When Bi substituting for Te (site 2 of 3) in Mo4S2Se3Te3 in P1 (1 in 6) is calculated with r2SCAN+D3(BJ), the substitution energy is 1.4 eV.

When the Ta-Hg compound TaHg3 in Pm-3m, #221 is calculated with r2SCAN, the lattice constant a is 4.305 Å.

We ran PET-OMat-S (machine-learned potential) on SnSTe in Imma, #74 and found that its formation energy is -0.2 eV per atom.

When Ag2HgGeSSe3 in Cm, #8 is calculated with HSE06, the formation energy is -0.3 eV per atom.

When a neutral Cu monovacancy (14-fold site) in palladium copper boride Pd5Cu5B2 in F-43m, #216 (24-atom cell) is calculated with r2SCAN, the density of states within about 0.4 eV of the Fermi level is 0.331 states/eV per atom.

When Sc substituting for Zr (site 2 of 2) in Sr2Zr3O8 in C2/m (1 in 6) is calculated with SCAN0 (remark: doubtful: the k-mesh, or the interpolation on it, may be too coarse), the calculated gap between filled and empty levels is 0.000 eV.

We ran PBEsol on KTlCdSnTe4 in I222, #23 and found that its formation energy is -0.4 eV per atom.

We ran r2SCAN+rVV10 on a neutral Ge-on-Ni antisite (4-fold site) in Ca2AuNi3Ge4 in P-4m2 (30-atom cell, from the pure elements) and found that its formation energy is 0.1 eV.